Computed values

We ran LDA on AsBiO₄Y₄ in Cmmm (remark: doubtful: the cell and its end members may not have kept one structure) and found that its energy of mixing ΔE_mix (reference states: Y₂BiO₂ and Y₂AsO₂, both in space group I4/mmm) is 11.26 meV atom⁻¹.